DFT results

compound  case  functional  remark  O 1s core-level shift relative to the same atom in the defect-free structure [eV]  O 1s initial-state shift referenced to the same atom without the defect [eV]  O 1s ΔBE, final-state part (with defect minus without, same atom) [eV]
Mo(110)/a-Al2O3/Mo(110) stack with 6.2 extra O atoms per nm²  O atom (bonded to 2 Al at 1.81 to 1.84 Å and 1 Mo at 2.16 Å; 2.7 Å from the defect's centre; 1.9 Å into the amorphous Al2O3 from the electrode's outer plane) at interstitial O (1.1 Å outside the electrode's outer plane) in a stack  PBEsol ΔSCF on r²SCAN geometries  atoms' shifts narrowly missed their lab check; one small model of the interface; the stack has a lower, rebuilt form  -0.31  -0.48  0.17